We ran rSCAN on OsO4 in I-42m and found that its effective mass of electrons is 2.02 m0.

When C$_6$H$_4$BBrO$_2$ in C2/c (-1.5% (001) biaxial strain) is calculated with HSE06+D3, the effective mass of electrons is 1.45 m0.

When Ga3N2P in Cmc21 is calculated with mBJ, the effective mass of electrons is 0.22 m0.

We ran DFT (PBEsol) on rubidium silver cadmium sulfide (RbAgCdS$_2$) in P2/c and found that its effective mass of electrons is 0.36 m0.